ReMoS₄ in C2/m, #12, nanosheet, 1 layer by PBE+D3(BJ) -> work function 4.5 eV
alpha-lead monoxide, nanosheet, 2 layers by LDA -> ionisation energy 4.4 eV